First-principles data

4H-barium manganese trioxide, at 600 K
functional: r2SCAN+U
third-order force as a percentage of the second-order force for classical thermal displacements: 21
four-phonon share of heat-carrying phonon scattering in per cent: 10
wave-like tunneling share of κL in percent: 15

hexagonal SrCuSb (P6₃/mmc, #194), at 600 K
functional: r2SCAN+rVV10
third-order force as a percentage of the second-order force for classical thermal displacements: 28
four-phonon share of heat-carrying phonon scattering in per cent: 16
wave-like tunneling share of κL in percent: 4

monoclinic MnPtPaO₆ (C2/c, #15), at 300 K
functional: DFT-r2SCAN
third-order force as a percentage of the second-order force for classical thermal displacements: 15
four-phonon share of heat-carrying phonon scattering in per cent: 3
wave-like tunneling share of κL in percent: 6

cristobalite-type boron arsenate, at 300 K
functional: DFT-r2SCAN
third-order force as a percentage of the second-order force for classical thermal displacements: 13
four-phonon share of heat-carrying phonon scattering in per cent: 13
wave-like tunneling share of κL in percent: 0.00

In2SbAs (P-4m2), at 600 K
functional: r2SCAN+rVV10
third-order force as a percentage of the second-order force for classical thermal displacements: 27
four-phonon share of heat-carrying phonon scattering in per cent: 31
wave-like tunneling share of κL in percent: 1

orthorhombic BaMn₂O₃ (Immm, #71), at 300 K
functional: r2SCAN+U
third-order force as a percentage of the second-order force for classical thermal displacements: 20
four-phonon share of heat-carrying phonon scattering in per cent: 8
wave-like tunneling share of κL in percent: 7

orthorhombic BaSrMgBi₂ (Cmc2₁, #36), at 300 K
functional: r2SCAN+rVV10
third-order force as a percentage of the second-order force for classical thermal displacements: 19
four-phonon share of heat-carrying phonon scattering in per cent: 12
wave-like tunneling share of κL in percent: 4

SrTeO4 (Pbcn), at 300 K
functional: DFT-r2SCAN
third-order force as a percentage of the second-order force for classical thermal displacements: 13
four-phonon share of heat-carrying phonon scattering in per cent: 7
wave-like tunneling share of κL in percent: 7

Ni3B (Pnma), at 600 K
functional: DFT-r2SCAN
third-order force as a percentage of the second-order force for classical thermal displacements: 25
four-phonon share of heat-carrying phonon scattering in per cent: 13
wave-like tunneling share of κL in percent: 15

tetragonal barium aluminum sulfide (I422, #97), at 600 K
functional: r2SCAN+rVV10
third-order force as a percentage of the second-order force for classical thermal displacements: 24
four-phonon share of heat-carrying phonon scattering in per cent: 14
wave-like tunneling share of κL in percent: 7

orthorhombic CsHoZnTe₃ (Cmcm, #63), at 300 K
functional: r2SCAN+rVV10
third-order force as a percentage of the second-order force for classical thermal displacements: 22
four-phonon share of heat-carrying phonon scattering in per cent: 11
wave-like tunneling share of κL in percent: 6

cubic ZrPtSn (F4̄3m, #216), at 600 K
functional: DFT-r2SCAN
third-order force as a percentage of the second-order force for classical thermal displacements: 19
four-phonon share of heat-carrying phonon scattering in per cent: 10
wave-like tunneling share of κL in percent: 1